Calculated properties

According to r2SCAN on r2SCAN+rVV10 geometries, a surface W atom (bonded to 10 W, and to Cl and P of the adsorbate; 0.1 Å above the adsorbate-free surface's top heavy atom) beside reacted PCl3 (split into P (on W) and 3 × Cl (on W)) on bare W(110) slab (coverage 0.88 per nm²) (remark: other products may be lower) has a W Bader charge (ground state) of 0.29 e and a Bader charge on W in the core-hole state, including the charge of the hole of -0.26 e.

According to PBE0-D3(BJ)/SMD//B3LYP-D4 with no outer waters, the aqueous conversion of [Ni(C2H3O2)3(H2O)3]⁻ (octahedral, triplet, ligand bound by 3 carboxyl O) to [Ni(C2H3O2)3(H2O)2]⁻ (octahedral, triplet, ligand bound by 4 carboxyl O) (balanced by liquid water; ligand, in any protonation state: acetate) (remark: not checked against measurements) has a ΔG⦵ at 25 °C of -0.8 kJ mol⁻¹.

At the r2SCAN+rVV10 level, a neutral Sn atom on Ga's site in clean GaSb (110) (1.58 nm² cell) (remark: this method missed its lab check) shows an E(top layer) − E(layer 6) of -0.91 eV, a segregation energy, 6th atomic layer → 2nd atomic layer (negative = favourable) of -0.33 eV, a segregation energy from the 6th to the 3rd atomic layer, negative if favorable of -0.23 eV and a ΔE(6→4), negative when favorable of -0.12 eV.

At the DFT (PBEsol) level, an ordered alloy with Re on 1 of 16 Ru sites in Ru (P63/mmc) (neutral Ru15Re cell of symmetry P-6m2, in tension along [0001], other stresses relaxed) shows a Cauchy stress at 11.2% tensile strain of 48.3 GPa, a Cauchy stress at 12.5% tensile strain of 47.7 GPa and a Cauchy stress at 15% tensile strain of 44.6 GPa.

At the DFT (PBEsol) level, La/Nb-codoped ZrO2 in the antipolar Pbca phase, 6.25 cation% La and 6.25 cation% Nb (clamped to the polar phase's (001) plane at +2% biaxial strain, in its own lowest orientation, one quasi-random Zr28La2Nb2O64 cell) (remark: not checked against measurements) shows a calculated E_gap (counting any defect levels) of 2.96 eV.

According to LAK ΔSCF on r2SCAN geometries, an O atom (of a hydroxyl; neighbours Ga at 1.93 Å (which has 5 O), Ga at 2.09 Å (4 O); H at 0.973 Å; 0.97 Å from the defect) at interstitial H (charge -1; as a hydroxyl; nearest metals Ga at 2.4 Å, Ga at 2.5 Å, Ga at 2.6 Å, Ga at 2.8 Å and Zn at 3.0 Å) in amorphous gallium zinc oxide with an atomic Ga:Zn ratio of 2:1 (remark: a learned potential made the glass; metals trap two of the electrons; includes a lasting rearrangement of the glass; without the cell's charged background, about 0.2 eV higher per unit of positive charge) has a ΔBE(O 1s) relative to the O mean in the defect-free film of 0.48 eV.

According to DFT (PBEsol), randomly placed Cl atoms on Cu sites in Cu (Fm-3m) (5.8 per 100 lattice sites) has a shortest Cl–Cl distance of 2.84 Å, a shortest Cl–Cu distance of 2.28 Å and a shortest Cu–Cu distance of 2.31 Å.

At the PBE0-D3(BJ)/SMD//B3LYP-D4 with 12 explicit outer waters level, the aqueous equilibrium [VO(H2O)5]²⁺ + C3H2O4²⁻ ⇌ [VO(C3H2O4)(H2O)3] + 2 H2O (ligand, in any protonation state: malonate) (remark: the same calculation in ωB97M-V/SMD missed its lab check; the method's mean absolute error on like measurements is 3.3 log units; a structure keeps a stray imaginary mode) shows a log₁₀ K_bind (25 °C) of 11.8.

According to r2SCAN with semicore states, a Zn atom (bonded to 4 O at 1.94 to 2.02 Å) in amorphous indium zinc oxide with an atomic In:Zn ratio of 1:1 (defect-free, quenched sample 7) (remark: such values missed their lab check; a learned potential made the glass) has a ⁶⁷Zn quadrupolar coupling constant C_Q of 29.7 MHz.

At the r2SCAN-D4//ωB97X-D3(BJ) level, gaseous AsMe2(NiPr2) (name: (diisopropylamino)dimethylarsine) (remark: not checked against measurements) shows a vertical ionization energy of 7.19 eV.

At the r2SCAN+rVV10 level, the band of the antisymmetric Si-N stretch of NH bonded to two Si (mixed with the Si-O stretch of OH bonded to Si; bend of OH bonded to Si; 11 modes per cell) on (0001)-oriented β-Si3N4 with 6.0 OH and 6.0 NH surface species per nm² (1.5 nm² cell) (remark: not checked against measurements) shows a surface-normal component of the infrared intensity per cell of 62 km/mol.

At the r2SCAN+rVV10 level, a surface N atom (bonded to 2 H and Hf, and to C of the adsorbate; 0.7 Å above the adsorbate-free surface's top heavy atom) beside intact adsorbed hexafluoroacetylacetone (enol) on aminated monoclinic HfO2(001), with 3.8 bridging NH2 and 3.8 bridging OH per nm² (coverage 0.95 per nm²) (remark: the surface is metastable, as it has a lower form; at best metastable, as a reacted form is lower; a bond of the surface opens) shows a shortest N–H bond of 1.01 Å, a largest bonded N–H distance of 1.02 Å, a N–Hf bond length of 2.44 Å and an interatomic distance of the N-C bond (substrate to adsorbate) of 1.50 Å.

At the DLPNO-CCSD(T)/CBS//B3LYP-D4 plus ωB97M-V/SMD solvation level, Si-Si bond cleavage in Si(OH)3-SiH2SiH3 (a cluster model of silicon) by HF in aqueous solution (3 further explicit waters, etchant at 1 mol/L, associative path) (remark: this method missed its lab check) shows a relative free energy of the product complex (PC) at 25 °C, with the sum of the isolated reactants set to zero of -108.0 kJ mol⁻¹.

At the r2SCAN with HSE06 band edges level, the point defect Au_i in B4C (Cm) (remark: a lower state may be missing; spin-orbit coupling matters here, and is left out; less sure for a partly filled d or f shell; a charge may not be stable; an unsure finite-size correction; the host's gap may be too narrow) shows an E(+2/+1) - E_VBM of 0.03 eV and an E_CBM - E(+2/+1) of 3.77 eV.

According to transition-state theory on r2SCAN+rVV10 with RPBE's prefactor, Ta adatom at a close-packed Ni(100) step (remark: this method missed its lab check on barriers; the adatom is metastable, as it's lower once it enters or rearranges the surface) has a single-path rate of adatom descent at the step via the hopping mechanism at 25 °C of 6e-22 s⁻¹, a single-path rate of adatom descent at the step via the hopping mechanism at 100 °C of 3.5e-15 s⁻¹, a single-path rate of adatom descent at the step via the hopping mechanism at 250 °C of 1.8e-07 s⁻¹ and a single-path rate of adatom descent at the step via the hopping mechanism at 400 °C of 0.0034 s⁻¹.

At the B3LYP-D4/C-PCM level, the first transition state in the aqueous cleavage of the Si-O bond of Si(OH)3-OSi(CH3)3 (a cluster model of a silylated oxide or low-k film) by F⁻ (3 further explicit waters, etchant at 1 mol/L, associative path; at this point: Si-F forms) shows a Si–O distance to the leaving group of 1.670 Å, a modulus of the imaginary frequency ωi of 168 cm-1, a Si-F distance (forming bond) of 2.203 Å and an angle of the bond being formed to the leaving-group bond of 176 °.